Simulation summary

Ta5Mn3 intermetallic (P4/mmm, #123) / DFT (PBEsol) / near-Fermi-level density of states (DOS, window half-width ≈ 0.2 eV): 0.370 states/eV per atom
Ta4Co intermetallic (I4/m, #87) / MACE-MPA-0 (machine-learned potential) / average volume per atom: 16.6 Å^3/atom
chromium silicide CrSi (P213, #198), under uniaxial strain of -3% in the [110] direction / DFT (PBEsol) / near-Fermi-level density of states (DOS, window half-width ≈ 0.2 eV): 1.042 states/eV per atom / energy relative to the unstrained structure: 12.08 meV per atom / stress along the uniaxial loading direction (positive for tension): -10.82 GPa
titanium bismuth ruthenium oxide TiBi2RuO6 (R3, #146) / DFT (PBEsol) / average volume per atom: 11.8 Å^3/atom
Ti4CuNi intermetallic (P4/mmm, #123) / DFT (r2SCAN) / near-Fermi-level density of states (DOS, window half-width ≈ 0.2 eV): 0.630 states/eV per atom
Hf5Pd3 intermetallic (P4/mmm, #123) / DFT (r2SCAN) / ΔEf: -0.55 eV per atom
cadmium tin selenide CdSn2Se3 (I4/mmm, #139) / vdW-DF2 (remark: doubtful: it includes the strain energy of another functional's geometry) / ΔEf: -0.40 eV per atom
hafnium titanium niobium nitride Hf2Ti2NbN5 (R-3m, #166), +2.4% equibiaxial strain in (0001) / HISS / computed bandgap energy: 0.00 eV
ordered CoAl0.5In0.5O4 (P-1, #2), ferromagnetic (010) sheets with alternating magnetization / DFT (r2SCAN) / average volume per atom: 9.8 Å^3/atom
niobium selenide Nb5Se2 (I4/mmm, #139) / DFT-LDA / computed bandgap energy: 0.00 eV
CoCuAl (F-43m) / PBEsol+DMFT / maximum dynamically screened moment of a d shell in the paramagnetic state: 0.475 Bohr magnetons / highest instantaneous on-site magnetic moment of the d electrons: 1.486 Bohr magnetons / effective mass enhancement: 1.647
MnCoPt2Ni2 intermetallic (P2/m, #10) / PET-OMat-S (machine-learned potential) / incompressibility: 191 GPa
NiAg8 (I4/mmm) / PBEsol+SOC / near-Fermi-level density of states (DOS, window half-width ≈ 0.2 eV): 0.349 states/eV per atom
IrCu4Ag intermetallic (P3m1, #156), under uniaxial strain of +2% in the [11-20] direction / HISS / energy relative to the unstrained structure: 1.507 meV per atom / stress along the uniaxial loading direction (positive for tension): 2.627 GPa
CuThNO (P4/nmm, #129) / hybrid DFT (HSE06) / computed direct band gap: 1.462 eV / median of the optical transition energies: 6.179 eV
K2BaCd2S4 (C2/m) / PBEsol+D3(BJ) / effective mass of electrons: 0.30 m_0
α-Sr2VO4 (I4/mmm), -1.5% biaxial strain in the (100) plane, other dimensions held / DFT (r2SCAN) / near-Fermi-level density of states (DOS, window half-width ≈ 0.2 eV): 0.277 states/eV per atom / spin polarisation near the Fermi level: 94.69 % / largest local spin magnetic moment μ_spin: 0.983 Bohr magnetons / energy relative to the unstrained structure: 7.094 meV per atom / average in-plane stress (σxx + σyy)/2 (tensile > 0): -5.626 GPa
ordered AlP0.6As0.4 (C2, #5) / PET-MAD-S 1.6 (machine-learned potential) (remark: without LO-TO splitting) / maximum zone-center phonon frequency (no LO-TO splitting): 423 cm^-1
MgIn2 intermetallic (I4/mmm, #139) / DFT (r2SCAN) (remark: without LO-TO splitting) / maximum zone-center phonon frequency (no LO-TO splitting): 187 cm^-1
Pt3Cu3Al2 (Pmmm) / hybrid DFT (HSE06) / computed bandgap energy: 0.00 eV
lead ruthenium oxide PbRuO3 (P21/m, #11) / DFT (r2SCAN) / Hill-averaged shear modulus GH: 38.37 GPa / Young's modulus (Voigt–Reuss–Hill average): 100.2 GPa / isotropic Poisson ratio (VRH): 0.306 / longitudinal acoustic velocity (polycrystalline average): 3.932 km/s / polycrystalline shear wave velocity: 2.078 km/s
La2Pd2Ag (Cmmm), -2% biaxial strain in the (001) plane / r²SCAN-L / near-Fermi-level density of states (DOS, window half-width ≈ 0.2 eV): 0.716 states/eV per atom
ordered Sb2Se0.5S0.5Te2 (Pm, #6) / PET-OMAD-S+D3(BJ) (machine-learned potential) / ΔEf: -0.16 eV per atom
Co3GeSi (Cmcm), spins ferromagnetic / DFT (PBEsol) / magnetic moment: 0.24 μB/atom
CoLaSiP (P4/nmm, #129) / DFT (PBEsol) / ΔEf: -0.97 eV per atom
strontium tin selenide SrSnSe2 (Cm, #8) / vdW-DF / ΔEf: -1.46 eV per atom
Ge4SSeTe2 (R3m), R3m order with 30% unlike pairs / DFT (PBEsol) / average volume per atom: 23.3 Å^3/atom
Si5Ge6C (P3m1, #156) / PET-OMAD-S (machine-learned potential) (remark: without LO-TO splitting) / maximum zone-center phonon frequency (no LO-TO splitting): 616 cm^-1
VTiTaSi3 (Imm2) / DFT (r2SCAN) / calculated density: 6.315 g/cm3 / average nearest-neighbor distance: 2.485 angstrom / lattice constant a: 3.579 angstrom / cell length b: 5.048 angstrom / c-axis lattice parameter: 10.60 angstrom / ⟨dNN⟩ (Si site, 6-fold coordination): 2.519 angstrom
C6N4 (P21/c, #14) / rev-vdW-DF2 / effective mass of electrons: 1.46 m_0
Li2O (P42/mnm) / MACE-MPA-0 (machine-learned potential) / single-crystal elastic constant C44: 53.89 GPa / isotropic Poisson ratio (VRH): 0.292
ordered BaSrSi0.5Ge0.5 (P-4m2, #115) / DFT (PBEsol) / lowest zone-center optical phonon frequency (negative if imaginary): 31.91 cm^-1